DFT results

With r2SCAN ΔSCF on r2SCAN+rVV10 geometries, we obtain for an N atom (bonded to 2 C and Hf, and to Hf of the surface; one of 2 alike) of intact adsorbed Hf(NMe2)4 on bare m-HfO2(-111) surface (adsorbed at a surface density of 0.76 × 10¹⁴ per cm²) (remark: not checked against measurements) a N 1s ΔBE (ref.: N bound to 2 C and 1 Hf in gaseous Hf[N(CH3)2]4) of -0.13 eV, a N 1s binding-energy shift excluding final-state relaxation (reference: N bonded to 2 C and Hf in the gas-phase Hf(NMe2)4 precursor) of 0.89 eV and a part of the N 1s core-level shift arising from screening of the core hole, referenced to N bonded to 2 C and Hf in tetrakis(dimethylamino)hafnium vapor of -1.02 eV. Calculations on an N atom (in C6H18N3Ti; bonded to 2 C and Ti, and to Ru of the surface; one of 2 alike) of the adsorbed product of the step Ti(NMe2)4 → Ti(NMe2)3* + NMe2* on pristine Ru(0001) (adsorbed at a surface density of 0.99 × 10¹⁴ per cm²) with PBEsol ΔSCF on r2SCAN+rVV10 geometries (remark: not checked against measurements; the product may have lower forms) yield a ΔBE(N 1s) relative to N bound to 2 C and Ti in TDMAT vapor, with the surface's pre-adsorption work function φ added of 0.82 eV.